Simulation summary

Compound & Symmetry & Method & Density ρ [g/cm³] & Energy relative to competing phases [meV per atom] & Energy of cohesion [eV atom⁻¹] & D(E$_{F}$) [per eV per atom] \\
\hline
Nb$_{3}$Mo & Fm$\bar{3}$m & r2SCAN & 9.00 & 21 & 6.29 & 1.08 \\